Calculated properties

With MEAM (force field), we obtain for AlTi in P4/nmm, No. 129 (ε_[100] = -0.5%, uniaxial) (remark: without LO-TO splitting) a top optical phonon of 358 cm⁻¹.
Calculations on HfZrO4 in R-3m, No. 166 (in the unit cell of ZrTiO4) with DFT (PBEsol) (remark: without LO-TO splitting) yield a top optical phonon of 654 cm⁻¹.
Calculations on Al7Sn in P4/mmm, No. 123 with r2SCAN meta-GGA (remark: without LO-TO splitting) yield a top optical phonon of 328 cm⁻¹.
With MACE-MPA-0 (machine-learned potential), we obtain for TiHfPbEuO6 in F-43m, No. 216 (remark: without LO-TO splitting) a top optical phonon of 797 cm⁻¹.
With r2SCAN meta-GGA, we obtain for YAu2Cd in Fm-3m (remark: without LO-TO splitting) a top optical phonon of 153 cm⁻¹.
Calculations on wurtzite BeS in P63mc, No. 186 with DFT (PBE) (remark: without LO-TO splitting) yield a top optical phonon of 595 cm⁻¹.
Calculations on Ga3AlN4 in P-43m with DFT (PBEsol) (remark: without LO-TO splitting) yield a top optical phonon of 693 cm⁻¹.
With PET-MAD-S 1.6 (machine-learned potential), we obtain for Mg2CdZnO4 in P4/mmm (at 3 GPa) (remark: without LO-TO splitting) a top optical phonon of 594 cm⁻¹.